Computed values

zincblende GaP, gold incorporated on the gallium sublattice (AuGa), charge -1, spin 1/2, about Cs symmetry, nucleus: P with 3 Ga at 2.33 to 2.35 Å and 1 Au at 2.42 Å, with the most spin; DD-PBE0 on HSE06 geometries (remark: the isotropic part lacks core polarization); isotropic component of the phosphorus-31 hyperfine tensor 229 MHz; dipolar ³¹P hyperfine coupling T (A∥ = A_iso + 2T) 92.2 MHz
O diffusion along the coincidence interface of Ru(0001) with β-Si3N4(0001), coincidence-site match of 25:3 surface cells, θ = 30°, Si3N4 strain 2.6%, 2.6%; DFT-r2SCAN (remark: this method missed its lab check; an idealized interface); relative stability of substitutional O (energy above the lowest-energy O state there) 0.31 eV; energy of the O interstitial relative to the lowest-energy O configuration there 0.00 eV
SiCl4/Si-terminated Mo3Si(110) with an Br precoverage of 7.4 nm⁻², lateral cell area: 1.35 nm²; optB88-vdW//rev-vdW-DF2 (remark: the same calculation in rev-vdW-DF2 missed its lab check on clean surfaces); adsorption energy, with more negative values meaning stronger binding -0.47 eV; change in adsorbate binding energy from the clean surface (positive = weakened, negative = strengthened) 0.06 eV
wurtzite AlN (space group P6_3mc, no. 186), chromium incorporated on the aluminum sublattice (CrAl), charge 0, spin 3/2, about Cs symmetry, nucleus: Cr with 4 N at 1.95 to 1.98 Å, part of the defect and with the most spin; r²SCAN on HSE06 geometries; atomic spin population (Voronoi partitioning) 2.733 electrons
the gas-phase dissociation Sc(iPr)Cl2 → ScCl2 + iPr; ωB97M-V//ωB97X-D3(BJ) (remark: not checked against measurements; unsure, as CCSD(T) disagrees); bond dissociation energy D_0 2.65 eV
clean palladium (111) surface, ordered monolayer of the carboxylic acid C19H38O2 (R-COOH → RCOO* + ½ H2, R = octadecyl), surface density 3.81 molecules per nm², 1 in each cell; rev-vdW-DF2 (remark: r2SCAN+rVV10's magnetism here may be an artefact); number of gauche dihedrals in the tail chains 0 per cell; mean number of adsorbate–substrate bonds 2 per molecule; mean bond length between adsorbate O and surface Pd 2.10 Å
SiO2/Si3N4 interface, Si atom (bonded to 4 N at 1.70 to 1.75 Å; 2.8 Å from the defect's centre; 6.2 Å into the amorphous Si3N4 from the other interface) at interstitial Si (charge +2; 6.8 Å into the amorphous Si3N4 from the interface) in a stack; HSE06 ΔSCF (remark: atoms' shifts narrowly missed their lab check; one small model of the interface; includes a wider rearrangement of the stack; a bond of the stack has broken; the frozen core made Si's shifts 12% too large in test molecules; not converged with the cell's size); Si 2p chemical shift from the average binding energy in the bulk-like region of the amorphous Si3N4 in the absence of the defect 0.31 eV
sapphire (Al2O3), hafnium–zirconium complex (HfAl–ZrAl), lowest formation energy configuration for each q; DD-r²SCAN (remark: not checked against measurements); (+/0) donor level above the valence band 7.05 eV; pressure coefficient of the energy separation from the VBM up to the (+1/0) level 5 meV/GPa; pressure coefficient of E_C − ε(+1/0) 45 meV/GPa